Relaxed structures from a DFT study of F on C's site next to Ti on Si's site in SiC (P63mc)

They can include metastable forms and reference structures, such as a clean host or a free molecule. Learned potentials proposed many of the starting structures, and made any amorphous part.

A periodic cell (C199FSi199Ti, charge +1), relaxed in DD-r2SCAN (15.1% exact exchange):
400
Lattice="15.3472 0 0 -7.6736 13.2911 0 0 0 20.0951" pbc="T T T"
Si 3.069 0 0
Si 6.139 0 0
Si 1.534 2.658 -0.001
Si 4.604 2.659 0.001
Si -0.001 5.316 -0.001
Si 3.07 5.317 0.001
Si 6.139 5.317 0.001
Si -1.536 7.975 0
Si 1.535 7.975 0.001
Si 4.605 7.975 0.001
Si 7.673 7.975 -0.001
Si 10.741 7.974 -0.001
Si -3.07 10.633 0.002
Si 0 10.633 0
Si 9.207 10.632 -0.001
C 1.53 2.656 1.882
C 4.599 2.658 1.885
C 7.667 2.657 1.881
C 10.732 2.657 1.871
C 13.804 2.654 1.876
C -0.005 5.314 1.882
C 3.066 5.315 1.886
C 6.135 5.315 1.886
C 9.203 5.315 1.881
C 12.272 5.315 1.879
C -1.538 7.973 1.883
C 1.531 7.971 1.885
C 4.601 7.972 1.886
C 7.67 7.973 1.884
C 10.739 7.973 1.883
C -3.073 10.631 1.886
C -0.004 10.63 1.885
C 3.065 10.628 1.881
C 6.135 10.63 1.881
C 9.205 10.631 1.883
C -4.608 13.289 1.883
C -1.539 13.289 1.885
C 1.528 13.288 1.878
C 4.598 13.283 1.871
C 7.669 13.288 1.879
Si -0.007 1.768 2.501
Si 3.064 1.77 2.509
Si 6.133 1.77 2.51
Si 9.199 1.768 2.502
Si 12.262 1.763 2.487
Si -1.542 4.427 2.501
Si 1.53 4.428 2.508
Si 4.6 4.429 2.512
Si 7.669 4.429 2.509
Si 10.737 4.428 2.503
Si -3.074 7.088 2.507
Si -0.005 7.086 2.509
Si 3.066 7.086 2.512
Si 6.135 7.087 2.512
Si 9.204 7.087 2.509
Si -4.608 9.745 2.51
Si -1.539 9.744 2.512
Si 1.53 9.743 2.51
Si 4.6 9.744 2.509
Si 7.67 9.745 2.509
Si -6.142 12.402 2.507
Si -3.074 12.403 2.512
Si -0.006 12.402 2.509
Si 3.061 12.399 2.502
Si 6.133 12.401 2.503
C -0.014 1.767 4.393
C 3.059 1.769 4.401
C 6.127 1.769 4.402
C 9.19 1.765 4.391
C 12.245 1.754 4.365
C -1.547 4.421 4.393
C 1.528 4.427 4.401
C 4.596 4.428 4.406
C 7.666 4.427 4.401
C 10.735 4.426 4.395
C -3.076 7.087 4.398
C -0.008 7.082 4.401
C 3.063 7.084 4.406
C 6.134 7.086 4.403
C 9.203 7.086 4.401
C -4.61 9.744 4.402
C -1.542 9.741 4.405
C 1.526 9.739 4.402
C 4.598 9.742 4.401
C 7.668 9.744 4.401
C -6.143 12.401 4.398
C -3.078 12.402 4.405
C -0.011 12.399 4.4
C 3.054 12.393 4.391
C 6.13 12.4 4.395
Si 10.722 2.648 4.999
Si 13.772 2.635 4.972
Si 1.52 2.655 5.012
Si 4.593 2.655 5.02
Si 7.661 2.654 5.017
Si -0.01 5.306 5.012
Si 3.061 5.312 5.023
Si 6.133 5.314 5.021
Si 9.202 5.314 5.018
Si 12.27 5.316 5.007
Si -1.541 7.969 5.021
Si 1.526 7.968 5.02
Si 4.599 7.971 5.021
Si 7.669 7.972 5.02
Si 10.737 7.972 5.019
Si -3.076 10.629 5.022
Si -0.008 10.628 5.02
Si 3.06 10.625 5.017
Si 6.133 10.629 5.018
Si 9.203 10.629 5.019
Si -4.613 13.289 5.021
Si -1.543 13.288 5.02
Si 1.523 13.284 5.014
Si 4.585 13.279 4.999
Si 7.669 13.285 5.007
C 13.72 2.605 6.834
C 3.058 0.001 6.915
C 10.707 2.646 6.883
C 1.513 2.655 6.901
C 4.588 2.656 6.91
C 7.656 2.654 6.903
C -0.014 5.3 6.901
C 3.059 5.311 6.92
C 6.132 5.315 6.909
C 9.203 5.314 6.905
C 12.271 5.32 6.895
C -1.54 7.965 6.915
C 1.524 7.962 6.91
C 4.599 7.97 6.909
C 7.67 7.973 6.907
C 10.739 7.974 6.906
C -3.076 10.63 6.91
C -0.008 10.627 6.908
C 3.057 10.62 6.903
C 6.134 10.63 6.905
C 9.205 10.63 6.906
C -1.545 13.288 6.908
C 1.521 13.283 6.9
C 4.575 13.267 6.883
C 7.674 13.284 6.895
Si 13.785 0.836 7.483
Si 1.523 0.896 7.524
Si 4.597 0.883 7.533
Si 7.664 0.883 7.532
Si 10.727 0.877 7.52
Si -0.106 3.484 7.455
Si 3.05 3.536 7.526
Si 6.129 3.543 7.531
Si 9.188 3.541 7.528
Si 12.22 3.546 7.483
Si -1.532 6.187 7.524
Si 1.518 6.19 7.526
Si 4.601 6.201 7.536
Si 7.67 6.202 7.533
Si 10.736 6.204 7.531
Si -3.075 8.857 7.533
Si -0.006 8.857 7.533
Si 3.063 8.853 7.531
Si 6.137 8.858 7.533
Si 9.205 8.859 7.534
Si -4.611 11.517 7.533
Si -1.54 11.516 7.534
Si 1.527 11.513 7.532
Si 4.59 11.504 7.528
Si 7.671 11.513 7.531
C 13.809 0.782 9.361
C 1.514 0.927 9.438
C 4.605 0.888 9.43
C 7.671 0.886 9.424
C 10.737 0.883 9.412
C 6.146 3.55 9.425
C 9.195 3.544 9.419
C 3.096 3.556 9.434
C 12.186 3.593 9.361
C -1.51 6.164 9.438
C 1.558 6.22 9.434
C 4.613 6.208 9.429
C 7.678 6.206 9.425
C 10.744 6.216 9.424
C -3.067 8.856 9.427
C 0.002 8.861 9.43
C 3.078 8.865 9.425
C 6.144 8.863 9.425
C 9.211 8.863 9.426
C -4.607 11.524 9.427
C -1.535 11.519 9.427
C 1.533 11.517 9.424
C 4.596 11.508 9.419
C 7.685 11.514 9.424
Ti -1.422 2.723 9.696
Si 9.206 -0.001 10.043
Si 7.677 2.657 10.048
Si 10.727 2.653 10.036
Si 9.21 5.316 10.045
Si 7.677 7.977 10.048
Si 3.07 10.637 10.048
Si 6.139 10.635 10.045
Si 4.591 13.281 10.036
Si 4.648 2.654 10.059
F 0.398 3.774 10.073
Si 3.1 5.335 10.069
Si 6.15 5.322 10.051
Si 12.259 5.318 10.059
Si -4.607 7.979 10.052
Si -1.533 7.996 10.064
Si 1.553 8.015 10.059
Si 4.614 7.983 10.051
Si -6.137 10.628 10.052
Si -3.065 10.636 10.052
Si 0.001 10.64 10.051
Si -4.585 13.282 10.064
Si -1.528 13.289 10.051
Si 7.665 13.275 10.059
Si 1.783 2.574 10.196
Si 0.051 5.574 10.196
C 0.011 0.004 11.933
C 3.082 0.001 11.943
C 6.147 0.003 11.934
C 9.217 0.006 11.926
C 12.293 0.011 11.915
C -1.482 2.689 11.884
C 4.625 2.659 11.943
C 7.687 2.661 11.931
C 10.759 2.667 11.915
C -3.061 5.324 11.933
C 3.086 5.326 11.943
C 6.149 5.321 11.933
C 9.216 5.32 11.928
C -4.598 7.98 11.934
C -1.528 7.985 11.943
C 1.545 7.993 11.943
C 4.612 7.982 11.933
C 7.68 7.979 11.931
C -6.132 10.636 11.934
C -3.065 10.636 11.934
C 0.006 10.639 11.934
C 3.078 10.644 11.931
C 6.146 10.638 11.928
C 1.596 2.649 12.002
C 0.023 5.375 12.002
Si 12.322 1.798 12.514
Si 0.003 1.779 12.557
Si 3.12 1.754 12.618
Si 6.162 1.773 12.569
Si 9.227 1.777 12.556
Si -1.527 4.43 12.557
Si 4.625 4.434 12.574
Si 7.685 4.433 12.562
Si 10.75 4.434 12.558
Si 1.569 4.45 12.605
Si -3.067 7.095 12.569
Si 0.009 7.141 12.618
Si 3.083 7.105 12.574
Si 6.148 7.094 12.564
Si 9.214 7.092 12.562
Si -4.599 9.75 12.566
Si -1.53 9.76 12.569
Si 1.547 9.767 12.569
Si 4.612 9.756 12.562
Si 7.679 9.75 12.562
Si -6.132 12.404 12.569
Si -3.056 12.403 12.569
Si 0.011 12.412 12.563
Si 3.083 12.419 12.556
Si 6.145 12.41 12.558
C 0.014 1.777 14.449
C 9.22 1.777 14.444
C 12.294 1.782 14.425
C -1.524 4.441 14.449
C 7.681 4.434 14.45
C 10.751 4.436 14.445
C 9.214 7.092 14.45
C 4.611 9.752 14.45
C 7.679 9.751 14.45
C 3.079 12.413 14.444
C 6.147 12.41 14.445
C 3.091 1.77 14.483
C 6.151 1.775 14.455
C 1.546 4.437 14.472
C 4.613 4.433 14.458
C -3.062 7.095 14.454
C 0.008 7.109 14.483
C 3.076 7.095 14.458
C 6.145 7.092 14.452
C -4.598 9.751 14.453
C -1.529 9.754 14.456
C 1.543 9.756 14.455
C -6.13 12.409 14.454
C -3.061 12.407 14.456
C 0.008 12.41 14.451
Si 0.007 0.004 15.072
Si 6.148 0.003 15.077
Si 9.218 0.006 15.069
Si 12.287 0.012 15.06
Si -1.525 2.664 15.064
Si 1.544 2.658 15.084
Si 4.622 2.662 15.09
Si 7.687 2.662 15.073
Si 10.758 2.661 15.06
Si -3.062 5.321 15.072
Si 0.004 5.325 15.084
Si 3.083 5.324 15.087
Si 6.149 5.321 15.076
Si 9.216 5.32 15.071
Si -4.6 7.978 15.075
Si -1.535 7.986 15.088
Si 1.547 7.989 15.09
Si 4.613 7.982 15.076
Si 7.68 7.979 15.073
Si -6.134 10.635 15.075
Si -3.065 10.636 15.079
Si 0.007 10.64 15.077
Si 3.079 10.643 15.072
Si 6.146 10.639 15.071
Si -4.594 13.286 15.088
C 12.283 0.005 16.946
C -1.529 2.662 16.95
C 10.75 2.661 16.946
C 0.005 0.002 16.954
C 3.074 -0.001 16.965
C 6.143 0.002 16.958
C 9.213 0.003 16.952
C 1.54 2.66 16.962
C 4.612 2.662 16.965
C 7.679 2.661 16.954
C -3.065 5.32 16.954
C 0.004 5.321 16.962
C 3.076 5.32 16.964
C 6.144 5.319 16.958
C 9.213 5.319 16.953
C -4.601 7.977 16.957
C -1.534 7.98 16.965
C 1.541 7.98 16.965
C 4.609 7.978 16.958
C 7.677 7.977 16.955
C -6.135 10.635 16.957
C -3.067 10.635 16.96
C 0.003 10.636 16.958
C 3.074 10.637 16.954
C 6.143 10.636 16.953
Si 1.538 0.886 17.588
Si 4.609 0.887 17.59
Si 7.678 0.888 17.583
Si 10.748 0.889 17.577
Si 13.816 0.889 17.579
Si 0.002 3.546 17.585
Si 3.075 3.547 17.59
Si 6.146 3.548 17.588
Si 9.214 3.546 17.579
Si 12.282 3.546 17.579
Si -1.533 6.205 17.588
Si 1.539 6.206 17.59
Si 4.61 6.207 17.589
Si 7.678 6.205 17.585
Si 10.746 6.205 17.583
Si -3.069 8.864 17.59
Si 0.003 8.865 17.59
Si 3.076 8.866 17.588
Si 6.143 8.864 17.585
Si 9.211 8.862 17.585
Si -4.602 11.518 17.59
Si -1.532 11.521 17.588
Si 1.539 11.522 17.583
Si 4.608 11.523 17.579
Si 7.676 11.521 17.583
C 1.535 0.886 19.475
C 4.604 0.887 19.477
C 7.673 0.887 19.472
C 10.742 0.886 19.467
C 13.812 0.886 19.468
C -0.001 3.544 19.473
C 3.07 3.545 19.477
C 6.139 3.546 19.476
C 9.207 3.545 19.468
C 12.277 3.545 19.468
C -1.535 6.203 19.475
C 1.535 6.203 19.477
C 4.605 6.203 19.477
C 7.673 6.203 19.474
C 10.742 6.203 19.472
C -3.071 8.862 19.477
C 0 8.861 19.477
C 3.071 8.861 19.476
C 6.139 8.861 19.474
C 9.208 8.861 19.474
C -4.604 11.518 19.477
C -1.535 11.519 19.476
C 1.534 11.519 19.472
C 4.604 11.518 19.468
C 7.674 11.518 19.472
Si 9.207 0 20.089
Si 15.346 -0.001 20.091
Si 7.673 2.659 20.092
Si 10.74 2.659 20.085
Si 13.81 2.657 20.088
Si 9.207 5.316 20.092
Si 12.276 5.316 20.091
Si 3.069 10.633 20.092
Si 6.138 10.633 20.092
Si 4.603 13.289 20.085

A periodic cell (C199FSi199Ti, net moment 1 μB), relaxed in DD-r2SCAN (15.1% exact exchange):
400
Lattice="15.3472 0 0 -7.6736 13.2911 0 0 0 20.0951" pbc="T T T"
Si 6.136 0.003 -0.001
Si 6.136 5.318 -0.001
Si -1.538 7.977 0
Si 1.532 7.976 -0.001
Si 10.739 7.976 -0.001
Si -3.072 10.635 0
Si -0.003 10.634 0
C 12.248 0.009 1.84
C 1.547 2.676 1.842
C 13.79 2.679 1.84
C 6.129 10.613 1.842
C 3.075 0.008 1.858
C 6.132 0.003 1.884
C 9.196 0.004 1.875
C 15.336 0.006 1.87
C 4.601 2.662 1.88
C 7.668 2.661 1.882
C 10.734 2.663 1.874
C -0.002 5.322 1.876
C 3.068 5.321 1.882
C 6.135 5.319 1.883
C 9.203 5.32 1.882
C 12.268 5.325 1.875
C -1.54 7.979 1.884
C 1.531 7.977 1.883
C 4.6 7.974 1.882
C 7.669 7.975 1.88
C 10.737 7.979 1.884
C -3.076 10.637 1.886
C -0.006 10.635 1.884
C 3.064 10.632 1.876
C 9.204 10.624 1.858
Si -0.006 1.835 2.415
Si -6.113 12.39 2.443
Si 6.081 12.379 2.415
Si 3.065 1.778 2.498
Si 6.135 1.775 2.512
Si 9.202 1.775 2.509
Si 12.269 1.777 2.49
Si -1.544 4.446 2.496
Si 1.533 4.438 2.506
Si 4.601 4.434 2.512
Si 7.669 4.433 2.512
Si 10.738 4.434 2.509
Si -3.076 7.094 2.512
Si -0.004 7.093 2.512
Si 3.065 7.091 2.513
Si 6.134 7.09 2.512
Si 9.203 7.091 2.512
Si -4.61 9.749 2.513
Si 1.529 9.748 2.512
Si 4.597 9.744 2.506
Si 7.667 9.748 2.498
Si -1.54 9.75 2.515
Si -3.074 12.409 2.513
Si -0.008 12.408 2.512
Si 3.051 12.405 2.496
C -0.007 1.837 4.268
C -6.139 12.405 4.325
C 6.08 12.379 4.268
C 3.061 1.775 4.392
C 6.132 1.775 4.402
C 9.204 1.774 4.398
C 12.275 1.774 4.38
C -1.543 4.447 4.379
C 1.531 4.428 4.403
C 4.6 4.432 4.402
C 7.67 4.433 4.402
C 10.739 4.433 4.398
C -3.079 7.098 4.402
C -0.005 7.093 4.401
C 3.066 7.09 4.403
C 6.136 7.092 4.402
C 9.203 7.093 4.402
C 1.529 9.749 4.401
C -4.623 9.761 4.409
C -1.545 9.753 4.405
C 4.604 9.751 4.403
C 7.667 9.753 4.392
C -3.091 12.414 4.409
C -0.013 12.408 4.402
C 3.051 12.404 4.379
Si 15.305 0.024 4.498
Si 3.041 0.013 5.025
Si 6.126 0.003 5.026
Si 9.199 0.001 5.021
Si 1.525 2.648 5.012
Si -1.54 2.675 4.996
Si 4.598 2.66 5.023
Si 7.67 2.66 5.023
Si 10.742 2.659 5.019
Si -3.075 5.324 5.021
Si -0.006 5.319 5.022
Si 3.065 5.317 5.025
Si 6.136 5.318 5.024
Si 9.205 5.318 5.023
Si -1.541 7.979 5.024
Si 1.531 7.977 5.024
Si 4.602 7.978 5.025
Si 7.669 7.979 5.023
Si 10.734 7.984 5.026
Si -3.082 10.64 5.029
Si -0.007 10.636 5.024
Si 3.064 10.636 5.022
Si 6.143 10.646 5.012
Si 9.183 10.651 5.025
Si 4.587 13.287 4.996
F 15.134 0.123 6.09
C 6.124 0 6.91
C 9.2 0.001 6.905
C 1.517 2.622 6.909
C -1.513 2.714 6.862
C 4.598 2.654 6.908
C 7.672 2.658 6.906
C 10.748 2.655 6.902
C -3.074 5.323 6.905
C 0.007 5.326 6.907
C 3.066 5.312 6.909
C 6.138 5.317 6.908
C 9.207 5.318 6.906
C -4.612 7.988 6.91
C -1.538 7.977 6.908
C 1.534 7.975 6.908
C 4.606 7.98 6.909
C 7.674 7.983 6.908
C -3.077 10.637 6.914
C -0.004 10.634 6.908
C 3.065 10.622 6.907
C -6.16 10.674 6.922
C 6.161 10.666 6.909
C 4.567 13.244 6.862
C -4.65 13.289 6.922
Si 4.585 0.884 7.542
Si 7.669 0.885 7.535
Si 10.76 0.875 7.524
Si -0.002 3.545 7.53
Si 3.06 3.531 7.536
Si 6.137 3.543 7.536
Si 9.214 3.541 7.532
Si 12.295 3.535 7.524
Si -1.534 6.202 7.534
Si 1.534 6.205 7.536
Si 4.605 6.202 7.537
Si 7.674 6.205 7.536
Si 10.741 6.207 7.535
Si -3.072 8.864 7.539
Si -0.001 8.861 7.536
Si 3.067 8.86 7.536
Si 6.145 8.876 7.536
Si 9.2 8.879 7.542
Si -1.538 11.519 7.539
Si 1.535 11.519 7.534
Si 4.603 11.52 7.53
Ti 13.992 0.782 7.611
Si -4.61 11.522 7.553
Si 1.516 0.865 7.695
Si 7.682 11.546 7.695
C 4.612 0.882 9.434
C 7.68 0.884 9.426
C 10.758 0.878 9.423
C 0.01 3.54 9.433
C 3.072 3.543 9.429
C 6.142 3.542 9.426
C 9.215 3.54 9.423
C 12.292 3.535 9.423
C -1.53 6.2 9.426
C 1.538 6.202 9.427
C 4.607 6.201 9.427
C 7.677 6.201 9.426
C 10.748 6.198 9.426
C -3.066 8.859 9.429
C 0.002 8.859 9.426
C 3.071 8.858 9.427
C 6.141 8.859 9.429
C 9.216 8.857 9.434
C -4.602 11.517 9.447
C -1.531 11.517 9.429
C 1.539 11.516 9.426
C 4.613 11.513 9.433
C 1.579 0.893 9.551
C 13.844 0.868 9.584
C 7.69 11.477 9.551
Si 4.607 2.656 10.05
Si 7.679 2.656 10.045
Si 10.754 2.652 10.041
Si -3.063 5.309 10.044
Si 0.004 5.314 10.049
Si 3.072 5.317 10.047
Si 6.142 5.315 10.046
Si 9.213 5.313 10.045
Si -4.597 7.968 10.049
Si -1.531 7.972 10.047
Si 1.537 7.973 10.047
Si 4.605 7.973 10.047
Si 7.677 7.973 10.05
Si 0.005 10.631 10.047
Si 3.074 10.63 10.049
Si -1.525 13.289 10.049
Si 1.545 13.289 10.044
Si -1.521 2.66 10.075
Si 1.547 2.671 10.087
Si -6.117 10.61 10.098
Si -3.063 10.629 10.056
Si 6.134 10.616 10.087
Si -7.641 13.272 10.13
Si -4.574 13.284 10.098
Si 4.609 13.279 10.075
C 4.607 2.656 11.934
C 7.677 2.657 11.929
C 10.749 2.655 11.928
C -3.065 5.314 11.931
C 0.004 5.317 11.936
C 3.072 5.316 11.933
C 6.142 5.315 11.931
C 9.212 5.314 11.929
C -4.599 7.971 11.935
C -1.531 7.972 11.932
C 1.537 7.973 11.932
C 4.606 7.973 11.933
C 7.677 7.973 11.934
C -3.061 10.628 11.941
C 0.004 10.631 11.932
C 3.071 10.629 11.936
C -1.529 13.288 11.935
C 1.539 13.288 11.931
C -1.528 2.666 11.957
C 1.539 2.666 11.962
C -6.121 10.622 11.97
C 6.134 10.625 11.962
C -7.655 13.28 11.998
C -4.586 13.281 11.97
C 4.601 13.281 11.957
Si 0.005 1.773 12.585
Si 3.076 1.771 12.575
Si 6.144 1.77 12.56
Si 9.213 1.77 12.556
Si 12.282 1.77 12.566
Si -1.531 4.434 12.57
Si 1.537 4.436 12.572
Si 4.607 4.43 12.56
Si 7.677 4.429 12.557
Si 10.747 4.428 12.556
Si -3.065 7.085 12.559
Si 0.003 7.088 12.56
Si 3.072 7.087 12.559
Si 6.141 7.087 12.56
Si 9.213 7.086 12.56
Si -4.591 9.738 12.578
Si -1.528 9.743 12.562
Si 1.537 9.744 12.56
Si 4.601 9.742 12.572
Si 7.678 9.742 12.575
Si -6.122 12.395 12.597
Si -3.055 12.398 12.578
Si 0.006 12.403 12.559
Si 3.068 12.4 12.57
Si 6.141 12.4 12.585
C 6.141 1.77 14.45
C 9.21 1.771 14.447
C 4.605 4.43 14.45
C 7.675 4.43 14.448
C 10.745 4.43 14.447
C -3.067 7.088 14.45
C 3.07 7.088 14.449
C 6.14 7.088 14.45
C 9.211 7.087 14.45
C 0.002 12.403 14.45
C 0.003 1.774 14.468
C 3.073 1.772 14.461
C 12.279 1.772 14.455
C -1.533 4.434 14.457
C 1.536 4.435 14.459
C 0.001 7.089 14.451
C -4.596 9.742 14.463
C -1.531 9.745 14.452
C 1.535 9.745 14.451
C 4.601 9.743 14.459
C 7.676 9.744 14.461
C -6.13 12.4 14.477
C -3.061 12.4 14.463
C 3.067 12.401 14.457
C 6.138 12.402 14.468
Si 6.144 -0.001 15.074
Si 9.208 -0.001 15.07
Si 12.275 -0.001 15.073
Si -1.535 2.661 15.073
Si 1.538 2.661 15.076
Si 4.608 2.659 15.071
Si 7.675 2.657 15.068
Si 10.743 2.658 15.067
Si -3.069 5.318 15.07
Si 0.001 5.32 15.074
Si 3.071 5.319 15.071
Si 6.14 5.316 15.069
Si 9.21 5.315 15.068
Si -4.6 7.971 15.074
Si -1.533 7.974 15.071
Si 1.535 7.974 15.07
Si 4.603 7.972 15.071
Si 7.675 7.971 15.071
Si -6.133 10.627 15.08
Si -3.063 10.629 15.079
Si 0.002 10.632 15.071
Si 3.067 10.63 15.074
Si 6.138 10.629 15.076
Si -7.671 13.29 15.078
Si -4.596 13.289 15.08
C 10.739 2.661 16.948
C 0 0 16.958
C 3.073 0.001 16.96
C 6.141 0 16.956
C 9.204 0 16.953
C 12.273 0.001 16.954
C -1.538 2.662 16.954
C 1.537 2.661 16.957
C 4.607 2.66 16.953
C 7.673 2.659 16.953
C -3.072 5.32 16.953
C -0.001 5.32 16.955
C 3.07 5.319 16.953
C 6.139 5.317 16.954
C 9.207 5.317 16.953
C -4.604 7.973 16.956
C -1.535 7.975 16.956
C 1.534 7.975 16.954
C 4.602 7.972 16.953
C 7.674 7.971 16.953
C -6.138 10.629 16.96
C -3.067 10.632 16.96
C -0.001 10.633 16.956
C 3.066 10.632 16.955
C 6.137 10.63 16.957
Si 1.535 0.888 17.578
Si 4.608 0.889 17.581
Si 7.672 0.888 17.582
Si 10.736 0.89 17.574
Si 13.81 0.888 17.574
Si -0.001 3.549 17.576
Si 3.074 3.548 17.577
Si 6.14 3.546 17.581
Si 9.206 3.546 17.58
Si 12.271 3.548 17.574
Si -1.537 6.204 17.582
Si 1.535 6.204 17.582
Si 4.604 6.202 17.582
Si 7.673 6.201 17.581
Si 10.741 6.203 17.582
Si -3.07 8.86 17.585
Si -0.001 8.861 17.584
Si 3.068 8.86 17.582
Si 6.138 8.855 17.577
Si 9.208 8.856 17.581
Si -4.602 11.518 17.582
Si -1.534 11.52 17.585
Si 1.532 11.52 17.582
Si 4.6 11.518 17.576
Si 7.673 11.518 17.578
C 1.534 0.89 19.465
C 4.606 0.891 19.467
C 7.668 0.889 19.472
C 10.73 0.893 19.459
C 13.806 0.89 19.461
C -0.003 3.55 19.462
C 6.138 3.547 19.472
C 9.202 3.548 19.47
C 3.075 3.551 19.461
C 12.265 3.552 19.459
C -1.538 6.205 19.472
C 1.534 6.205 19.471
C 4.603 6.203 19.472
C 7.671 6.202 19.472
C 10.737 6.206 19.472
C -3.073 8.862 19.476
C -0.003 8.862 19.474
C 3.067 8.86 19.471
C 6.136 8.852 19.461
C 9.205 8.856 19.467
C -4.605 11.52 19.469
C -1.538 11.521 19.476
C 1.53 11.521 19.472
C 4.598 11.519 19.462
C 7.67 11.518 19.465
Si 3.073 0.005 20.075
Si 9.201 0.003 20.088
Si 12.261 0.006 20.064
Si 15.342 0.003 20.07
Si 1.541 2.67 20.066
Si 4.604 2.663 20.09
Si 7.67 2.661 20.093
Si 10.735 2.663 20.085
Si 13.799 2.67 20.064
Si -0.002 5.321 20.088
Si 3.069 5.32 20.092
Si 9.204 5.318 20.093
Si 12.271 5.322 20.088
Si 4.601 7.974 20.092
Si 7.67 7.972 20.09
Si 3.065 10.632 20.088
Si 6.132 10.622 20.066
Si 9.206 10.627 20.075
